According to r2SCAN with HSE06 band edges, the HfOs–AlN (10-10) interface (remark: this method failed its lab check) has an n-type Schottky barrier height of 3.04 eV and a p-type Schottky barrier height of 2.57 eV.

According to r²SCAN, Ru on AlN(10-10) has an interface energy E<sub>int</sub> of 3.31 J m⁻².

At the r2SCAN+rVV10 with HSE06 band edges level, the tetragonal Sr<sub>4</sub>As<sub>2</sub>O (110)/rhombohedral KHoS<sub>2</sub> (0001) heterointerface (remark: 4f levels left out) shows a valence-band edge of Sr<sub>4</sub>As<sub>2</sub>O above that of KHoS<sub>2</sub> of 1.41 eV and a conduction-band edge of Sr<sub>4</sub>As<sub>2</sub>O above that of KHoS<sub>2</sub> of -0.02 eV.

According to a dielectric-dependent hybrid + SOC, a LaGa<sub>x</sub>Sc<sub>1−x</sub>O<sub>3</sub> (x = 0.25)/Ba<sub>x</sub>Ca<sub>1−x</sub>SnO<sub>3</sub> (x = 0.5) heterostructure, (001) orientation, at the in-plane lattice constant of GdScO<sub>3</sub> has a valence-band edge of LaGa<sub>0.25</sub>Sc<sub>0.75</sub>O<sub>3</sub> above that of Ba<sub>0.5</sub>Ca<sub>0.5</sub>SnO<sub>3</sub> of 0.792 eV, a theoretical energy gap of LaGa<sub>0.25</sub>Sc<sub>0.75</sub>O<sub>3</sub> of 6.408 eV and a theoretical energy gap of Ba<sub>0.5</sub>Ca<sub>0.5</sub>SnO<sub>3</sub> of 4.330 eV.

According to r²SCAN, the Au–F-terminated diamond (111) interface has an interface energy E<sub>int</sub> of -4.80 J m⁻².

According to r2SCAN+rVV10, the tetragonal AlGaAs<sub>2</sub> (112) [zincblende (110)]/tetragonal Ga<sub>2</sub>AsP (100) [zincblende (110)] heterointerface, lattice match 2 (remark: not checked against measurements) has a valence-band edge of AlGaAs<sub>2</sub> above that of Ga<sub>2</sub>AsP of -0.04 eV and a conduction-band edge of AlGaAs<sub>2</sub> above that of Ga<sub>2</sub>AsP of -0.06 eV.

At the r2SCAN+rVV10 level, tetragonal Nb<sub>3</sub>Si (100) deposited on cubic SrO (100) shows a shortest distance across the interface of 2.04 Å and an interface dipole potential step ΔV of 2.41 eV.

According to HSE06 + SOC, an In<sub>0.9375</sub>Ga<sub>0.0625</sub>As<sub>0.375</sub>P<sub>0.625</sub>/In<sub>x</sub>Al<sub>1−x</sub>As (x = 0.5) heterostructure, (001) orientation, at the in-plane lattice constant of InP has a conduction-band edge of In<sub>0.5</sub>Al<sub>0.5</sub>As above that of In<sub>0.9375</sub>Ga<sub>0.0625</sub>As<sub>0.375</sub>P<sub>0.625</sub> of 0.399 eV, a valence-band edge of In<sub>0.9375</sub>Ga<sub>0.0625</sub>As<sub>0.375</sub>P<sub>0.625</sub> above that of In<sub>0.5</sub>Al<sub>0.5</sub>As of 0.059 eV, a theoretical energy gap of In<sub>0.9375</sub>Ga<sub>0.0625</sub>As<sub>0.375</sub>P<sub>0.625</sub> of 0.971 eV and a theoretical energy gap of In<sub>0.5</sub>Al<sub>0.5</sub>As of 1.429 eV.

According to dielectric-dependent PBE0, the a-La<sub>0.6</sub>Zr<sub>0.4</sub>O<sub>1.7</sub>/SiGe<sub>3</sub> interface (remark: a learned potential made the glass; this method failed its lab check) has a theoretical insulator band gap of 5.549 eV.

At the r2SCAN+rVV10 level, Ru(0001) on Hf-ended HfB2(0001) (aluminium diboride structure) shows an ideal work of separation of 5.71 J m⁻², a W<sub>adh</sub> (upper limit 2 × metal surface energy) of 5.71 J m⁻², a Young's contact angle of 41 deg and an interfacial separation of 2.36 Å.

According to r2SCAN with HSE06 band edges, the Ca<sub>2</sub>N–Ge (100) interface (remark: this method failed its lab check) has an n-type Schottky barrier height of 0.25 eV and a p-type Schottky barrier height of 0.41 eV.

At the r2SCAN with hybrid band edges level, the a-Si<sub>0.8</sub>La<sub>0.2</sub>O<sub>1.9</sub>/Ge interface (remark: a learned potential made the glass; this method failed its lab check) shows a conduction-edge offset (Si<sub>0.8</sub>La<sub>0.2</sub>O<sub>1.9</sub> minus Ge) of 4.146 eV and a valence-edge offset (barrier for holes from Ge into Si<sub>0.8</sub>La<sub>0.2</sub>O<sub>1.9</sub>) of 3.404 eV.

At the r2SCAN with hybrid band edges level, the a-Si<sub>0.6</sub>Be<sub>0.4</sub>O<sub>0.97</sub>N<sub>0.42</sub>/4H-SiC interface (remark: a learned potential made the glass) shows a valence-edge offset (barrier for holes from 4H-SiC into Si<sub>0.6</sub>Be<sub>0.4</sub>O<sub>0.97</sub>N<sub>0.42</sub>) of 1.332 eV.

At the r2SCAN with HSE06 band edges level, the MgEr–ZnO (000-1) interface (remark: this method failed its lab check; 4f levels left out) shows an n-type Schottky barrier height of -0.48 eV and a p-type Schottky barrier height of 2.98 eV.

According to r2SCAN+rVV10, the tetragonal ZnSnP<sub>2</sub> (110)/cubic GaP (110) heterointerface (remark: not checked against measurements) has a valence-band edge of ZnSnP<sub>2</sub> above that of GaP of 0.17 eV and a conduction-band edge of ZnSnP<sub>2</sub> above that of GaP of -0.31 eV.

At the r2SCAN+rVV10 level, Pmmn Ag3Sn(100) on I41/amd YVO4(110) shows a shortest distance across the interface of 2.31 Å and an interface dipole potential step ΔV of -0.22 eV.

At the r²SCAN level, the crystalline Cr<sub>3</sub>Hf/a-ZrO<sub>2</sub> interface, interfacial oxygen 4.5 nm⁻² (remark: a learned potential made the glass; this method failed its lab check) shows a WF_eff of 3.661 eV.

At the r²SCAN level, Be3Co on amorphous HfO2 (remark: a learned potential made the glass) shows a Φ<sub>m</sub>,vac (separated metal slab) of 4.031 eV and an unrelaxed W<sub>sep</sub> of 3.239 J m⁻².

According to r2SCAN+rVV10, Fdd2 PtF4(110) on P21/c SrNb2O6(101) has an ideal work of separation of 1.55 J m⁻², a shortest distance across the interface of 1.99 Å and an interface dipole potential step ΔV of 0.91 eV.

At the dielectric-dependent PBE0 level, the a-Si<sub>0.9</sub>Nb<sub>0.1</sub>O<sub>2.05</sub>/Si interface (remark: a learned potential made the glass; this method failed its lab check) shows a theoretical insulator band gap of 8.609 eV.

According to r2SCAN+rVV10, cubic CdS (110) deposited on rhombohedral AlF<sub>3</sub> (10-14) has an ideal work of separation of 0.68 J m⁻², a shortest distance across the interface of 2.23 Å and an interface dipole potential step ΔV of -1.97 eV.

At the r2SCAN+rVV10 with HSE06 band edges level, the cubic AlAs (110)/orthorhombic BaMgF<sub>4</sub> (010) heterointerface shows a valence-band edge of AlAs above that of BaMgF<sub>4</sub> of 6.12 eV and a conduction-band edge of AlAs above that of BaMgF<sub>4</sub> of -1.36 eV.

At the HSE06 + SOC level, a Zn<sub>0.25</sub>Cd<sub>0.75</sub>S<sub>0.5</sub>Te<sub>0.5</sub>/Cd<sub>0.9375</sub>Mg<sub>0.0625</sub>S<sub>0.75</sub>Te<sub>0.25</sub> heterostructure, (001) orientation, at the in-plane lattice constant of GaSb shows a conduction-band edge of Cd<sub>0.9375</sub>Mg<sub>0.0625</sub>S<sub>0.75</sub>Te<sub>0.25</sub> above that of Zn<sub>0.25</sub>Cd<sub>0.75</sub>S<sub>0.5</sub>Te<sub>0.5</sub> of -0.217 eV, a valence-band edge of Zn<sub>0.25</sub>Cd<sub>0.75</sub>S<sub>0.5</sub>Te<sub>0.5</sub> above that of Cd<sub>0.9375</sub>Mg<sub>0.0625</sub>S<sub>0.75</sub>Te<sub>0.25</sub> of 0.247 eV, a theoretical energy gap of Zn<sub>0.25</sub>Cd<sub>0.75</sub>S<sub>0.5</sub>Te<sub>0.5</sub> of 1.455 eV and a theoretical energy gap of Cd<sub>0.9375</sub>Mg<sub>0.0625</sub>S<sub>0.75</sub>Te<sub>0.25</sub> of 1.485 eV.

At the r2SCAN+rVV10 with HSE06 band edges level, the orthorhombic Y<sub>3</sub>TaO<sub>7</sub> (010)/cubic SrN<sub>2</sub>O<sub>6</sub> (100) heterointerface shows a valence-band edge of Y<sub>3</sub>TaO<sub>7</sub> above that of SrN<sub>2</sub>O<sub>6</sub> of 2.74 eV and a conduction-band edge of Y<sub>3</sub>TaO<sub>7</sub> above that of SrN<sub>2</sub>O<sub>6</sub> of 2.02 eV.

At the r2SCAN+rVV10 level, P63/mmc Sr(0001) on I4/mcm TiSb2(112) shows an ideal work of separation of 1.89 J m⁻², a shortest distance across the interface of 3.17 Å and a contact potential difference V<sub>CPD</sub> of -1.62 eV.

According to r2SCAN+rVV10, I4/mmm Ca4P2O(001) on Pnma PbCl2(100) has an interface dipole potential step ΔV of -0.84 eV.

At the r2SCAN with HSE06 band edges level, the VPd<sub>3</sub>–AlP (110) interface (remark: this method failed its lab check) shows an n-type Schottky barrier height of 0.85 eV and a p-type Schottky barrier height of 1.41 eV.

At the r2SCAN+rVV10 level, orthorhombic Pd<sub>3</sub>S (001) deposited on cubic LiAlGe (110) shows a shortest distance across the interface of 2.34 Å and an interface dipole potential step ΔV of 1.04 eV.

At the r2SCAN+rVV10 level, trigonal SiTe<sub>2</sub> (01-11) deposited on tetragonal Hf<sub>3</sub>Te<sub>2</sub> (001) shows an ideal work of separation of 0.36 J m⁻², a shortest distance across the interface of 3.83 Å and a contact potential difference V<sub>CPD</sub> of 0.72 eV.

According to r2SCAN with HSE06 band edges, the NbRe/a-HfO<sub>2</sub> interface (remark: a learned potential made the glass; doubtful) has a p-type Schottky barrier height of 3.991 eV.

According to r2SCAN+rVV10, Fm-3m NbN(100) on F-43m GaN(100) (remark: this method failed a lab check: work of separation) has an ideal work of separation of 4.13 J m⁻².

At the r2SCAN+rVV10 level, Cu(001) on Sr-ended SrSnO3(010) (orthorhombic perovskite structure) (remark: this method failed a lab check: a work of adhesion's change between two substrates) shows an ideal work of separation of 0.88 J m⁻², a W<sub>adh</sub> (upper limit 2 × metal surface energy) of 0.88 J m⁻² and a Young's contact angle of 124 deg.